1. ZrRuFeSn [F-43m, cubic], (110) surface, 8.9 Å thick layer: HSE06 hybrid DFT largest spin moment on one atom 2.796 μB